AgIr2F11 (I4/mcm) / r²SCAN / nearest-neighbour Ir–F distance 1.84 angstrom / nearest-neighbour Ag–F distance 2.53 angstrom
Ru₄AuAl₅ (P4/mmm) / r²SCAN / nearest-neighbour Ru–Al distance 2.49 angstrom / nearest-neighbour Au–Al distance 2.76 angstrom
ordered Hf₀.₅Ti₂.₅In₂ (P4/mmm) / r²SCAN / NN Hf–Hf separation 3.00 angstrom / NN In–In separation 3.00 angstrom / NN Ti–Ti separation 3.00 angstrom
Na2AgSrF8 (P-1) / r²SCAN / nearest-neighbour Ag–F distance 1.92 angstrom / nearest-neighbour Na–F distance 2.28 angstrom / nearest-neighbour Sr–F distance 2.41 angstrom
Li2MnPaSe4 (I-4m2) / r²SCAN / nearest-neighbour Mn–Se distance 2.67 angstrom / nearest-neighbour Li–Se distance 2.74 angstrom / nearest-neighbour Pa–Se distance 2.80 angstrom
NpCl₂F (Cm) / r²SCAN+rVV10 / nearest-neighbour Np–F distance 2.36 angstrom / nearest-neighbour Cl–F distance 2.91 angstrom / nearest-neighbour Np–Cl distance 2.91 angstrom
RbK2OBr (P4/mmm) / r²SCAN+rVV10 / nearest-neighbour K–O distance 2.58 angstrom / nearest-neighbour Rb–O distance 2.72 angstrom / nearest-neighbour Rb–Br distance 3.64 angstrom
MgMn₂F₆ (P4₂/mnm) / r²SCAN+U / nearest-neighbour Mg–F distance 1.99 angstrom / nearest-neighbour Mn–F distance 2.10 angstrom
SrCe₄S₈ (C2/m) / r²SCAN+rVV10 / nearest-neighbour Ce–S distance 2.71 angstrom / nearest-neighbour Sr–S distance 2.99 angstrom
NdNi₂Sn₂ (I4/mmm) / r²SCAN / nearest-neighbour Ni–Sn distance 2.49 angstrom / nearest-neighbour Nd–Ni distance 3.41 angstrom
Li₂La₃CmSb₂O₁₂ (P1) / r²SCAN / nearest-neighbour Sb–O distance 1.98 angstrom / nearest-neighbour Li–O distance 2.10 angstrom / nearest-neighbour distance d(Cm–O) 2.34 angstrom / nearest-neighbour La–O distance 2.40 angstrom
Na4(SeO4)2·3H2O (Fdd2) / r²SCAN / nearest-neighbour H–O distance 0.97 angstrom / nearest-neighbour Se–O distance 1.64 angstrom / nearest-neighbour Na–O distance 2.29 angstrom
Rb₂LaNpO₆ (Fm3̄m) / r²SCAN / nearest-neighbour Np–O distance 2.02 angstrom / nearest-neighbour La–O distance 2.40 angstrom / nearest-neighbour Rb–O distance 3.13 angstrom
Sc₃O (P6₃22) / r²SCAN / nearest-neighbour Sc–O distance 2.25 angstrom
FeRh₂O₆ (P3̄1m) / r²SCAN+U / nearest-neighbour Rh–O distance 1.96 angstrom / nearest-neighbour Fe–O distance 2.03 angstrom
CsZn₂InCl₆ (C2/c) / r²SCAN+rVV10 / nearest-neighbour Zn–Cl distance 2.21 angstrom / nearest-neighbour In–Cl distance 2.97 angstrom / nearest-neighbour Cs–Cl distance 3.53 angstrom
CaAu₂(SO₄)₄ (C2/m) / r²SCAN / nearest-neighbour S–O distance 1.44 angstrom / nearest-neighbour Au–O distance 2.00 angstrom / nearest-neighbour Ca–O distance 2.44 angstrom
Nb₃OBr₇ (P3m1) / r²SCAN+rVV10 / nearest-neighbour Nb–O distance 2.07 angstrom / nearest-neighbour Nb–Br distance 2.54 angstrom
ZnPtF₅ (C2/c) / r²SCAN / nearest-neighbour Zn–F distance 1.95 angstrom / nearest-neighbour Pt–F distance 1.97 angstrom
Mn₅Ru₆Ge (Cmmm) / r²SCAN / nearest-neighbour Mn–Ru distance 2.58 angstrom / nearest-neighbour Ru–Ge distance 2.58 angstrom
Ta2V3Mo4 (C2/m) / r²SCAN / nearest-neighbour V–Mo distance 2.60 angstrom / NN Mo–Mo separation 2.65 angstrom / nearest-neighbour Ta–Mo distance 2.68 angstrom
SrCaCu₄Al₂ (P6̄m2) / r²SCAN / nearest-neighbour Cu–Al distance 2.47 angstrom / nearest-neighbour Ca–Cu distance 2.85 angstrom / nearest-neighbour Sr–Cu distance 3.04 angstrom
NiRhZn₆ (Fmmm) / r²SCAN / NN Zn–Zn separation 2.53 angstrom / nearest-neighbour Ni–Zn distance 2.60 angstrom / nearest-neighbour Rh–Zn distance 2.60 angstrom
NiIrZn₂ (Fm3̄m) / r²SCAN / nearest-neighbour Ir–Zn distance 2.54 angstrom / nearest-neighbour Ni–Zn distance 2.54 angstrom